DFT results

Compound & Symmetry & Case & experiment & Method & Result \\
\hline
O9SrTa7 & P4/mmm, No. 123 & - & - & OFR2 & volume 13 Å³/atom \\
reidite (ZrSiO4) & I41/a & - & ZrSiO4 (amorphous): band gap 6.0 eV & DFT-r2SCAN & calculated band gap 4.7 eV \\
BCsF2H2 & P-4m2, No. 115 & Pmm2 ordered phase, 67% dissimilar pairs & - & SevenNet-l3i5 (machine-learned potential) & formation energy -1.7 eV/atom \\
PuZn2 & Fd-3m, No. 227 & - & - & DFT (LDA) & density of states within about 0.2 eV of the Fermi level 1.768 states/eV per atom; spin polarisation near the Fermi level 76.07 %; largest spin moment on one atom 4.882 μB \\